Computed values

compound	symmetry	theory	nearest neighbours (Ga–F) [Å]	nearest neighbours (Cd–F) [Å]	nearest neighbours (Tl–F) [Å]
TlCdGaF6	Imma	DFT-r2SCAN	1.87	2.15	2.93